Simulation summary

Mg3PdAl3Ge2 [P-62m, hexagonal] / WC / computed band gap: 0.00 eV
AlN [R3m, rhombohedral], at 2.5 GPa / GAM / computed band gap: 4.15 eV [measured: AlN (adamantine, P63mc) at ambient pressure: band gap 6.2 eV (300 K)]
Sc2HfZn6 [P6/mmm, hexagonal] / DFT-HSE06 / computed band gap: 0.00 eV
MnAu2Ga [Fm-3m, cubic], on the lattice of MnCu2Ga / OFR2 / computed band gap: 0.00 eV
ZnIn2 [Cmmm, orthorhombic] / DFT-HSE06 / computed band gap: 0.00 eV
Ta2W2Ir [I4/mmm, tetragonal] / DFT-HSE06 / computed band gap: 0.00 eV
AlSb / DFT-HSE06 / computed band gap: 1.77 eV [measured: band gap 1.6 eV (sphalerite, 298 K)]
ordered Ca0.2Ba0.8Se0.6S0.4 [Cm, monoclinic] / sX-LDA / computed band gap: 2.54 eV